* FeNbSe₄ [Cm], sheet, 1 ML: DFT-LDA (remark: doubtful: it includes the strain energy of another functional's geometry) ΔHf -0.59 eV/atom
* Ta6CN2 [P312]: DFT-LDA ΔHf -1.03 eV/atom
* HfN₃RuTi [Imm2]: GGA-PBE (remark: doubtful: it includes the strain energy of another functional's geometry) ΔHf -0.98 eV/atom
* tetragonal C₂La [I4/mmm]: DFT-LDA ΔHf -0.04 eV/atom [expt.: formation enthalpy -17 kcal/mol (298 K)]